First-principles data

Formula; Case; Functional; Remark; Result
clean Si(100)-p(2×2) buckled-dimer surface after addition of 8.5 Cl atoms per nm²; recoil ejection of Cl from the surface, 4.509 eV primary knock-on atom Cl in the topmost position, 1 Cl–Si bond to the slab, directed along the normal toward vacuum, 1.18 nm² cell, 0 K, one simulation; r2SCAN molecular dynamics; may be off, as the trajectory didn't conserve energy well; "potential energy gain after 10.49 fs 0.65 eV; potential energy gain after 23.27 fs 1.61 eV; potential energy gain after 39.39 fs 2.40 eV; potential energy gain after 105.2 fs 2.88 eV; potential energy gain after 176.65 fs 3.23 eV; potential energy gain after 243.97 fs 2.94 eV"
low-quartz SiO2(0001) with 9.7 geminal silanol groups per square nanometre; one impact of a neutral 25 eV Ar atom, incident along the normal, aimed at a point 0.1 Å from the highest Si atom, on a line that passes 1.36 Å from O at the top and 1.42 Å from O 0.2 Å below the top, slab at 0 K, depths below the host's highest atom, negative above it; r2SCAN molecular dynamics; "the total energy wasn't well conserved; one trajectory, not a mean"; potential energy gain after 279 fs 8.28 eV
free-standing single-layer graphene; one impact of a neutral 25 eV Ar atom, normal impact, aim point at in-plane distances of 0.76 and 0.86 Å from two outermost-layer C atoms, sample at 0 K, depths referenced to the topmost host atom, negative outward; r2SCAN molecular dynamics; one trajectory, not a mean; "potential energy gain after 1.2 fs -0.03 eV; potential energy gain after 7.1 fs 0.28 eV; potential energy gain after 13.1 fs 2.77 eV; potential energy gain after 20 fs 10.68 eV; potential energy gain after 23.6 fs 13.53 eV; potential energy gain after 46.2 fs 13.61 eV"
bare amorphous Al2O3; one impact of a neutral 15 eV Ar atom, incident along the normal, aimed at a point 0.1 Å from the middle of the widest gap between the top atoms, on a line that passes 0.60 Å from O 1.6 Å below the top and 1.78 Å from Al 1.7 Å below the top, slab at 0 K, depths below the host's highest atom, negative above it; r2SCAN molecular dynamics; "one trajectory, not a mean; a learned potential made the glass"; "potential energy gain after 1.3 fs -0.03 eV; potential energy gain after 8.9 fs 0.12 eV; potential energy gain after 16.7 fs 1.62 eV; potential energy gain after 25.7 fs 5.60 eV; potential energy gain after 42.9 fs 8.28 eV; potential energy gain after 77.6 fs 10.07 eV"
initially bare amorphous HfO2, then with 5.0 HCl per nm² added; recoil ejection of HfCl3 from the surface, outward-normal kick to the whole HfCl3 group incl. shared ligands, 3 Hf-O and 2 Cl-Hf bonds to the surface, Hf 2.27 Å below the highest atom, 1.19 nm² cell, 0 K, one trajectory, 11.77 eV recoil; r2SCAN molecular dynamics; "may be off, as the trajectory didn't conserve energy well; a learned potential made the glass"; "potential energy gain after 19.3 fs 1.66 eV; potential energy gain after 40.3 fs 3.74 eV; potential energy gain after 66.97 fs 5.39 eV; potential energy gain after 98.47 fs 6.34 eV; potential energy gain after 137.47 fs 7.33 eV; potential energy gain after 183.97 fs 6.79 eV"
initially clean Al(111) surface with Cl at a coverage of 14.5 × 10¹⁴ cm⁻²; recoil ejection of Al2Cl6 from the surface, COM kick to Al2Cl6 along the outward normal, E_recoil = 4.544 eV, 1 Al-Cl bond to slab, group's Al at depth 1.21 Å from topmost atom, A_cell = 0.83 nm², T = 0 K, one run; r2SCAN molecular dynamics; the fragment may still share charge with the slab where its flight was stopped; "potential energy gain after 268.88 fs 2.05 eV; potential energy gain after 315.63 fs 2.31 eV; potential energy gain after 366.27 fs 2.28 eV"